compound  space group  case  functional  work function [eV]  measured
Ti3Co2Cu2Sb4 (0001)  R-3m  -  DFT (r2SCAN)  3.66  -
Ti4SiC3 MAX phase (10-12)  -  -  DFT (r2SCAN)  3.54  -
Au2Cd3 (10-10)  P-3m1  -  r²SCAN+rVV10  4.10  -
CaPt6O8  Pm-3  (211) surface  DFT (r2SCAN)  5.28  -
Fe3Rh2Ir3 (104)  P4/mmm  -  DFT (r2SCAN)  5.06  -
Zr6RuOs2 (110)  I4/mcm  -  DFT (r2SCAN)  3.23  -
NdMgSb2 (110)  Pbcm  -  r²SCAN+rVV10  4.39  -
CsK8Br (100)  I4/mmm  -  r²SCAN+rVV10  2.15  -
YRu3B2  P6/mmm  (21-30) surface  r²SCAN+rVV10  3.72  -
Ta2Ru4ZnSn (113)  P4/mmm  -  DFT (r2SCAN)  4.33  -
fcc Ir  Fm-3m  (110) surface  DFT (r2SCAN)  5.16  work function = 5.42 eV (fcc, single crystal, (110) face, field emission retarding potential)
ZrTeS  C2/m  (100) surface  r²SCAN+rVV10  5.14  -